{"formula": "antimony selenide (Sb2Se3)", "sg": "Pnma, orthorhombic", "xc": "PBE+D4", "calculated band gap [eV]": 0.78, "experiment": "band gap 1.2 eV (orthorhombic)"}